(10-10) ZrSiC2 surface (P6_3mc, No. 186), 5.7 Å thin film by PBE (remark: doubtful: the gap is so narrow that the bands may be crossed or inverted) → theoretical E_gap 0.1 eV
Cs4HfZrBr12 (R-3m, No. 166) by PBEsol → theoretical E_gap 2.8 eV
(100) LaSi2NbO8 surface (I-4m2, No. 119), 3.5 Å thin film by WC → theoretical E_gap 1.1 eV
SnPt2S2Se4 (C2, No. 5), two-dimensional structure, 2L by r2SCAN → theoretical E_gap 1.5 eV
VCoSi (F-43m) by HSE06 (remark: doubtful: the run may have ended in a false, metastable or unconverged electronic or spin state) → theoretical E_gap 1.4 eV
ZrMoTeO8 (P3m1), sheet, 2 layers by HSE06@PBE → theoretical E_gap 5.1 eV
ZnSiN2 (zinc silicon nitride) (P3m1, No. 156), (11-20)-oriented surface, 6.1 Å thin film by PBE0@PBE → theoretical E_gap 3.4 eV
SnS2 (tin(IV) sulfide) (Pa-3, No. 205), (110)-oriented surface, 6.8 Å thin film by HSE06 (remark: doubtful: the cells may differ in a second way, such as a distortion that only some of them made, so their differences needn't come from the stated change) → theoretical E_gap 0.7 eV; vs lab value: bulk SnS2 (berndtite, P-3m1): band gap 2.1 eV